First-principles data

Task: estimate the HSE06 on r2SCAN geometries result for an O atom (bonded to 1 Ga and 2 Zn; to 1 Ga and 3 Zn without the defect; 2.49 Å from the defect) at an O vacancy (charge +2; the missing O was bonded to 1 In, 1 Ga and 2 Zn; nearest metals Ga at 2.2 Å, Zn at 2.2 Å, Zn at 2.3 Å, In at 2.5 Å and Zn at 2.9 Å) in non-crystalline In–Ga–Zn oxide with [In]:[Ga]:[Zn] = 1:3:6 (remark: such values missed their lab check; a learned potential made the glass).
Answer: ¹⁷O QCC (C_Q) 4.24 MHz

Q: What does DFT (r2SCAN) give for an O atom (bonded to 2 Ga and 1 Zn; 2.59 Å from the defect) at an O vacancy with one H 2.1 Å away (charge -1; as H on metal; the missing O was bonded to 3 Ga; the metals nearest to the vacant site are Ga at 1.5 Å, Ga at 1.7 Å, Ga at 2.5 Å, Ga at 3.5 Å and Zn at 3.5 Å) in amorphous Ga-Zn oxide (Ga:Zn = 5:1) (remark: such values missed their lab check; a learned potential made the glass; metals trap two of the electrons)?
A: The ¹⁷O QCC (C_Q) is 5.03 MHz and the asymmetry parameter η of the electric field gradient tensor is 0.57.

Task: estimate the HSE06 on r2SCAN geometries result for an O atom (bonded to 1 In and 2 Ga; 3.06 Å from the defect) at an O vacancy (charge 0; the missing O was bonded to 2 Ga and 1 Zn; nearest metals Ga at 1.5 Å, Zn at 1.8 Å, In at 2.5 Å, Ga at 3.0 Å and Zn at 3.2 Å) in non-crystalline In–Ga–Zn oxide with [In]:[Ga]:[Zn] = 2:3:1 (remark: such values missed their lab check; a learned potential made the glass).
Answer: ¹⁷O QCC (C_Q) 6.23 MHz

Task: estimate the LAK on r2SCAN geometries result for an O atom (bonded to 3 In; 3.43 Å from the defect) at an O vacancy (charge 0; the missing O was bonded to 2 Ga; nearest metals Ga at 1.6 Å, Ga at 1.7 Å, Ga at 2.6 Å, In at 3.3 Å and In at 3.5 Å) in In-Ga-O in the amorphous phase (In:Ga at. ratio 1:2) (remark: such values missed their lab check; a learned potential made the glass).
Answer: ¹⁷O QCC (C_Q) 4.33 MHz

Task: estimate the DFT (r2SCAN) result for an O atom (bonded to 4 Zn; 2.93 Å from the defect) at an O vacancy holding two H (charge 0; as two H on metals; the missing O was bonded to 2 In and 2 Zn; nearest metals Zn at 1.9 Å, In at 2.2 Å, In at 2.5 Å, Zn at 2.7 Å and Zn at 3.6 Å) in In-Zn-O in the amorphous phase (In:Zn at. ratio 1:5) (remark: such values missed their lab check; a learned potential made the glass).
Answer: ¹⁷O QCC (C_Q) -1.71 MHz and asymmetry parameter η of the electric field gradient tensor 0.21

Q: What does r2SCAN with semicore states give for an O atom (bonded to 3 In and 1 Zn at 1.99 to 2.40 Å) in amorphous In-Zn oxide (In:Zn = 1:2) (defect-free, quenched sample 5) (remark: such values missed their lab check; a learned potential made the glass)?
A: The ¹⁷O QCC (C_Q) is -1.91 MHz.

Task: estimate the DFT (r2SCAN) result for an O atom (bonded to 1 In, 2 Ga and 1 Zn; 3.21 Å from the defect) at interstitial H (charge -1; as a hydroxyl; nearest metals Zn at 2.4 Å, Ga at 2.5 Å, In at 2.6 Å, Zn at 2.7 Å and Zn at 2.7 Å) in amorphous In-Ga-Zn oxide (In:Ga:Zn = 1:4:1) (remark: such values missed their lab check; a learned potential made the glass; it may ionize in a larger cell; metals trap two of the electrons, and in HSE06 such forms are almost never as stable as charge +1).
Answer: ¹⁷O QCC (C_Q) 3.88 MHz and asymmetry parameter η of the electric field gradient tensor 0.77

Task: estimate the DFT (r2SCAN) result for an O atom (bonded to 1 In and 2 Ga; 2.60 Å from the defect) at interstitial H (charge +1; as a hydroxyl; nearest metals Ga at 2.4 Å, Ga at 2.6 Å, Ga at 2.9 Å, Ga at 2.9 Å and In at 3.1 Å) in In-Ga-O in the amorphous phase (In:Ga at. ratio 1:5) (remark: such values missed their lab check; a learned potential made the glass; includes a lasting rearrangement of the glass; the sign means little, as η is near 1).
Answer: ¹⁷O QCC (C_Q) -5.44 MHz and asymmetry parameter η of the electric field gradient tensor 0.94

Task: estimate the LAK on r2SCAN geometries result for an O atom (bonded to 4 In at 2.10 to 2.28 Å) in amorphous In-Ga-Zn oxide (In:Ga:Zn = 10:1:1) (defect-free, quenched sample 7) (remark: such values missed their lab check; a learned potential made the glass).
Answer: ¹⁷O QCC (C_Q) 1.46 MHz

Task: estimate the LAK on r2SCAN geometries result for an O atom (bonded to 2 Ga and 1 Zn; 3.70 Å from the defect) at an O vacancy (charge 0; the missing O was bonded to 3 Ga; nearest metals Ga at 1.4 Å, Ga at 2.2 Å, Ga at 2.8 Å, Zn at 3.3 Å and Ga at 3.3 Å) in Ga-Zn-O in the amorphous phase (Ga:Zn at. ratio 2:1) (remark: such values missed their lab check; a learned potential made the glass).
Answer: ¹⁷O QCC (C_Q) 5.38 MHz

Q: What does LAK on r2SCAN geometries give for an O atom (neighbours Ga at 1.88 Å (which has 4 O), Ga at 1.89 Å (4 O), Zn at 1.99 Å (4 O); 2.38 Å from the defect) at an O vacancy holding one H (charge +1; as H on metal; the missing O was bonded to 2 Ga and 2 Zn; nearest metals Ga at 1.8 Å, Ga at 2.1 Å, Zn at 2.4 Å, Zn at 2.4 Å and Zn at 3.5 Å) in Ga-Zn-O in the amorphous phase (Ga:Zn at. ratio 1:1) (remark: such values missed their lab check; a learned potential made the glass)?
A: The ¹⁷O QCC (C_Q) is 5.74 MHz and the asymmetry parameter η of the electric field gradient tensor is 0.24.

Task: estimate the LAK on r2SCAN geometries result for an O atom (bonded to 2 Ga and 2 Zn at 1.89 to 2.27 Å) in Ga-Zn-O in the amorphous phase (Ga:Zn at. ratio 1:2) (undefected host, quenched structure no. 3) (remark: such values missed their lab check; a learned potential made the glass).
Answer: ¹⁷O QCC (C_Q) -2.57 MHz